Formula, Symmetry, Functional, Result
Mg5Ga2Sn, I4/mcm, r²SCAN, electric field gradient Vzz at Ga 1.61 ×10²¹ V/m²; EFG asymmetry parameter η at the Ga site 0.94; Ga quadrupolar coupling constant CQ (absolute value) 6.65 MHz; highest ν_NQR(Ga) 3.78 MHz; electric field gradient Vzz at Sn 2.40 ×10²¹ V/m²; EFG asymmetry parameter η at the Sn site 0.00
TbCuW₂O₈, "P1̄, no. 2", r²SCAN, electric field gradient Vzz at Cu 7.38 ×10²¹ V/m²; EFG asymmetry parameter η at the Cu site 0.86; Cu quadrupolar coupling constant CQ (absolute value) 39.3 MHz; highest ν_NQR(Cu) 21.9 MHz
cubic double perovskite Sr2MgTeO6, Fm-3m, r²SCAN, electric field gradient Vzz at Sr 0.00 ×10²¹ V/m²; electric field gradient Vzz at Mg 0.00 ×10²¹ V/m²; electric field gradient Vzz at Te 0.00 ×10²¹ V/m²; electric field gradient Vzz at O 10.0 ×10²¹ V/m²; EFG asymmetry parameter η at the O site 0.00; O quadrupolar coupling constant CQ (absolute value) 6.19 MHz
AgNpTiO₆, "P3̄1c, no. 163", r²SCAN, electric field gradient Vzz at Ag 0.65 ×10²¹ V/m²; EFG asymmetry parameter η at the Ag site 0.00; electric field gradient Vzz at Ti 1.19 ×10²¹ V/m²; EFG asymmetry parameter η at the Ti site 0.00; Ti quadrupolar coupling constant CQ (absolute value) 7.11 MHz; highest ν_NQR(Ti) 1.52 MHz
NbGa, "Cmcm, no. 63", r²SCAN, electric field gradient Vzz at Nb 2.46 ×10²¹ V/m²; EFG asymmetry parameter η at the Nb site 0.09; Nb quadrupolar coupling constant CQ (absolute value) 19.0 MHz; highest ν_NQR(Nb) 3.17 MHz; electric field gradient Vzz at Ga -0.67 ×10²¹ V/m²; EFG asymmetry parameter η at the Ga site 0.50
Y3MoB7, Cmcm, r²SCAN, electric field gradient Vzz at Mo 11.5 ×10²¹ V/m²; EFG asymmetry parameter η at the Mo site 0.15; Mo quadrupolar coupling constant CQ (absolute value) 6.10 MHz; highest ν_NQR(Mo) 1.82 MHz
Rb₂Y₂ZrS₆, "C2/m, no. 12", r2SCAN+rVV10, electric field gradient Vzz at Rb -5.99 ×10²¹ V/m²; EFG asymmetry parameter η at the Rb site 0.12; Rb quadrupolar coupling constant CQ (absolute value) 19.3 MHz; highest ν_NQR(Rb) 9.69 MHz; electric field gradient Vzz at Y 1.96 ×10²¹ V/m²; EFG asymmetry parameter η at the Y site 0.13
Pd₆Ag₅Sb, "Immm, no. 71", r²SCAN, electric field gradient Vzz at Sb -6.42 ×10²¹ V/m²; EFG asymmetry parameter η at the Sb site 0.60; Sb quadrupolar coupling constant CQ (absolute value) 84.3 MHz; highest ν_NQR(Sb) 23.8 MHz
Zr4In3, P6/mmm, r²SCAN, electric field gradient Vzz at In -12.3 ×10²¹ V/m²; EFG asymmetry parameter η at the In site 0.71; In quadrupolar coupling constant CQ (absolute value) 230 MHz; highest ν_NQR(In) 36.7 MHz
Y₂CuSb, "Amm2, no. 38", r²SCAN, electric field gradient Vzz at Cu -2.04 ×10²¹ V/m²; EFG asymmetry parameter η at the Cu site 0.59; Cu quadrupolar coupling constant CQ (absolute value) 10.9 MHz; highest ν_NQR(Cu) 5.75 MHz; electric field gradient Vzz at Sb -7.59 ×10²¹ V/m²; EFG asymmetry parameter η at the Sb site 0.34
KBeGaBr₄, "P2₁/m, no. 11", r2SCAN+rVV10, electric field gradient Vzz at K -1.08 ×10²¹ V/m²; EFG asymmetry parameter η at the K site 0.59; K quadrupolar coupling constant CQ (absolute value) 1.58 MHz; highest ν_NQR(K) 0.834 MHz; electric field gradient Vzz at Be -0.072 ×10²¹ V/m²; EFG asymmetry parameter η at the Be site 1
Tl₂AcNp₃O₁₂, "C2/m, no. 12", r2SCAN+U, electric field gradient Vzz at Tl -8.65 ×10²¹ V/m²; EFG asymmetry parameter η at the Tl site 0.60; electric field gradient Vzz at Ac -17.7 ×10²¹ V/m²; EFG asymmetry parameter η at the Ac site 0.61
MgInF₆, "Fm3̄m, no. 225", r²SCAN, electric field gradient Vzz at Mg 0.00 ×10²¹ V/m²; electric field gradient Vzz at In 0.00 ×10²¹ V/m²; electric field gradient Vzz at F 5.66 ×10²¹ V/m²; EFG asymmetry parameter η at the F site 0.00
Cs₂Li₂PaTe₄, "C2/m, no. 12", r2SCAN+rVV10, electric field gradient Vzz at Cs -4.49 ×10²¹ V/m²; EFG asymmetry parameter η at the Cs site 0.07; Cs quadrupolar coupling constant CQ (absolute value) 0.372 MHz; highest ν_NQR(Cs) 0.080 MHz; electric field gradient Vzz at Li -0.035 ×10²¹ V/m²; EFG asymmetry parameter η at the Li site 0.54
AuBi₂As, "R3m, no. 160", r2SCAN+rVV10, electric field gradient Vzz at As 4.25 ×10²¹ V/m²; EFG asymmetry parameter η at the As site 0.00; As quadrupolar coupling constant CQ (absolute value) 32.0 MHz; highest ν_NQR(As) 16.0 MHz
Sc₂AlGe₂, "C2/m, no. 12", r²SCAN, electric field gradient Vzz at Al 0.99 ×10²¹ V/m²; EFG asymmetry parameter η at the Al site 0.47; Al quadrupolar coupling constant CQ (absolute value) 3.52 MHz; highest ν_NQR(Al) 1.02 MHz
SrAu2Zn2, I4/mmm, r²SCAN, electric field gradient Vzz at Sr 3.61 ×10²¹ V/m²; EFG asymmetry parameter η at the Sr site 0.00; Sr quadrupolar coupling constant CQ (absolute value) 26.6 MHz; highest ν_NQR(Sr) 4.44 MHz; electric field gradient Vzz at Zn -0.59 ×10²¹ V/m²; EFG asymmetry parameter η at the Zn site 0.00
Ag₂PbF₆, "P1̄, no. 2", r2SCAN+rVV10, electric field gradient Vzz at Ag -10.5 ×10²¹ V/m²; EFG asymmetry parameter η at the Ag site 0.52; electric field gradient Vzz at Pb -21.9 ×10²¹ V/m²; EFG asymmetry parameter η at the Pb site 0.46
SrCa₇Mn₆Al₂O₂₀, "P1, no. 1", r2SCAN+U, electric field gradient Vzz at Sr -3.44 ×10²¹ V/m²; EFG asymmetry parameter η at the Sr site 0.21; Sr quadrupolar coupling constant CQ (absolute value) 25.4 MHz; highest ν_NQR(Sr) 4.21 MHz
CaMnN3, Cmcm, r²SCAN, electric field gradient Vzz at Ca 3.06 ×10²¹ V/m²; EFG asymmetry parameter η at the Ca site 0.07; Ca quadrupolar coupling constant CQ (absolute value) 3.02 MHz; highest ν_NQR(Ca) 0.647 MHz; electric field gradient Vzz at Mn -1.12 ×10²¹ V/m²; EFG asymmetry parameter η at the Mn site 0.84
Mg₃Ta₆O₁₁, "P3̄m1, no. 164", r²SCAN, electric field gradient Vzz at Ta -30.4 ×10²¹ V/m²; EFG asymmetry parameter η at the Ta site 0.18; Ta quadrupolar coupling constant CQ (absolute value) 2332 MHz; highest ν_NQR(Ta) 498 MHz
AgH₃F₄, "R3̄c, no. 167", r²SCAN, electric field gradient Vzz at Ag 2.97 ×10²¹ V/m²; EFG asymmetry parameter η at the Ag site 0.00; electric field gradient Vzz at H 2.37 ×10²¹ V/m²; EFG asymmetry parameter η at the H site 0.02; H quadrupolar coupling constant CQ (absolute value) 0.164 MHz; highest ν_NQR(H) 0.124 MHz
Hf₂Zn₃In, "Fmmm, no. 69", r²SCAN, electric field gradient Vzz at In 7.10 ×10²¹ V/m²; EFG asymmetry parameter η at the In site 0.09; In quadrupolar coupling constant CQ (absolute value) 133 MHz; highest ν_NQR(In) 22.1 MHz
La₅MgCu₄, "P4/mmm, no. 123", r²SCAN, electric field gradient Vzz at Mg -0.03 ×10²¹ V/m²